Calculated properties

MgAu4Al3 (space group I4/mmm, no. 139) was studied in r2SCAN meta-GGA, where its interband ε2 (0.5 eV) equals 64, its interband ε2 (0.75 eV) equals 50, its interband ε2 (1 eV) equals 49, its interband ε2 (1.25 eV) equals 45, its interband ε2 (1.5 eV) equals 37 and its interband ε2 (2 eV) equals 20.

Within r2SCAN meta-GGA, Ca3Ni4Ge2 (space group C2/m) is found to have an interband ε2 (3 eV) of 8.1 and an interband ε2 (5 eV) of 5.1.

Within r2SCAN meta-GGA, Nb5Ga2Sn (space group Fmmm, no. 69) is found to have an interband ε2 (3 eV) of 17 and an interband ε2 (5 eV) of 8.5.

V4Mn5Al (space group P4/mmm, no. 123) was studied in r2SCAN meta-GGA, where its interband ε2 (3 eV) equals 22 and its interband ε2 (5 eV) equals 9.3.

Sc3Ge2 (space group R-3, no. 148) was studied in r2SCAN meta-GGA, where its interband ε2 (3 eV) equals 10 and its interband ε2 (5 eV) equals 8.5.

Within r2SCAN meta-GGA, Mg6Au5Zn (space group Immm, no. 71) is found to have an interband ε2 (3 eV) of 2.6 and an interband ε2 (5 eV) of 3.0.

Ba2Nb5O9 (space group P4/mmm, no. 123) was studied in r2SCAN meta-GGA, where its interband ε2 (0.5 eV) equals 1.9, its interband ε2 (0.75 eV) equals 9.2, its interband ε2 (1 eV) equals 13, its interband ε2 (1.25 eV) equals 11, its interband ε2 (1.5 eV) equals 12 and its interband ε2 (2 eV) equals 8.1.

Nb2ZnAl3 (space group P63/mmc, no. 194) was studied in r2SCAN meta-GGA, where its interband ε2 (0.5 eV) equals 62, its interband ε2 (0.75 eV) equals 42, its interband ε2 (1 eV) equals 24, its interband ε2 (1.25 eV) equals 22, its interband ε2 (1.5 eV) equals 23 and its interband ε2 (2 eV) equals 22.

Hf3RuN (space group Cmcm, no. 63) was studied in r2SCAN meta-GGA, where its interband ε2 (0.5 eV) equals 55, its interband ε2 (0.75 eV) equals 39, its interband ε2 (1 eV) equals 31, its interband ε2 (1.25 eV) equals 25, its interband ε2 (1.5 eV) equals 25 and its interband ε2 (2 eV) equals 18.

VMo2B4 (space group Immm, no. 71) was studied in r2SCAN meta-GGA, where its interband ε2 (0.5 eV) equals 131, its interband ε2 (0.75 eV) equals 66, its interband ε2 (1 eV) equals 46, its interband ε2 (1.25 eV) equals 38, its interband ε2 (1.5 eV) equals 30 and its interband ε2 (2 eV) equals 17.

Within r2SCAN meta-GGA, Sr2MgGa3Ge4 (space group P-4m2, no. 115) is found to have an interband ε2 (0.5 eV) of 29, an interband ε2 (0.75 eV) of 20, an interband ε2 (1 eV) of 15, an interband ε2 (1.25 eV) of 12, an interband ε2 (1.5 eV) of 11 and an interband ε2 (2 eV) of 19.

U5Re3C8 (space group P4/mbm, no. 127) was studied in r2SCAN meta-GGA, where its interband ε2 (3 eV) equals 16 and its interband ε2 (5 eV) equals 10.